First-principles data

HSE06-D3(BJ)//r²SCAN+rVV10 gives H2 adsorbed on methylated amorphous SiO₂ model of SiOCH (2.8 × 10¹⁴ Si-CH₃/cm², 1.4 × 10¹⁴ OH/cm²) following chemisorption by O-H* + MoO₂Br₂ → O-MoO₂Br* + HBr (simulation cell cross-section 1.45 nm²) (remark: not checked against measurements; one patch of a glass that a learned potential made; the slab may have a lower form) an adsorption energy for molecular (undissociated) adsorption, negative if favorable of -0.08 eV. r²SCAN+rVV10 predicts that bis(cyclopentadienyl)ruthenium adsorbed on a full inhibitor layer of acetylacetone (enol) (bound by Hacac → C5H7O2* + ½ H2; 2.5 per nm²) on clean (0001) facet of Ru (simulation cell cross-section 1.57 nm²) (remark: not checked against measurements) has an adsorption energy for molecular (undissociated) adsorption, negative if favorable of -0.82 eV. rev-vdW-DF2//r²SCAN+rVV10 gives bis(ethylcyclopentadienyl)ruthenium adsorbed on a full inhibitor layer of butylamine (bound by BuNH2 → C4H11N*; 1.7 per nm²) on a-Si₃N₄ surface bearing 4.3 NH₂ groups and 4.3 NH groups per nm² (simulation cell cross-section 1.16 nm²) (remark: not checked against measurements; one patch of a glass that a learned potential made; the reference layer relaxed to a lower form; the slab has a lower form) an adsorption energy for molecular (undissociated) adsorption, negative if favorable of -0.96 eV. rev-vdW-DF2//r²SCAN+rVV10 gives HfCl4 adsorbed on a full inhibitor layer of (dimethylamino)dimethyl(octyl)silane (bound by SiMe2(nOct)(NMe2) → SiC11H26N* + CH3*; 1.3 per nm²) on clean (110) facet of W (simulation cell cross-section 1.48 nm²) (remark: not checked against measurements; it binds more strongly between the inhibitors) an adsorption energy for molecular (undissociated) adsorption, negative if favorable of -0.48 eV. HSE06-D3(BJ)//r²SCAN+rVV10 gives trichloro(cyclopentadienyl)hafnium adsorbed on a full inhibitor layer of (dimethylamino)trimethylsilane (bound by SiMe3(NMe2) + H* → SiC3H9* + C2H7N; 2.5 per nm²), less one molecule per cell, on amorphous HfO₂ film surface with an areal OH density of 6.7/nm² (simulation cell cross-section 1.19 nm²) (remark: not checked against measurements; includes a rearrangement of the surface; one patch of a glass that a learned potential made) an adsorption energy for molecular (undissociated) adsorption, negative if favorable of -1.51 eV. ωB97M-V//r²SCAN+rVV10 gives methanesulfonic acid adsorbed on amorphous Al2O3 with 7.2 OH per nm² (1.11 nm² cell) (remark: not checked against measurements; one patch of a glass that a learned potential made; the slab has a lower form) an adsorption energy for molecular (undissociated) adsorption, negative if favorable of -1.41 eV. RPBE//r²SCAN+rVV10 gives trimethylaluminium adsorbed on TiN(111), with a full layer of O in the places of the next N, and H on one O in three (0.93 nm² cell) (remark: not checked against measurements) an adsorption energy for molecular (undissociated) adsorption, negative if favorable of -0.37 eV.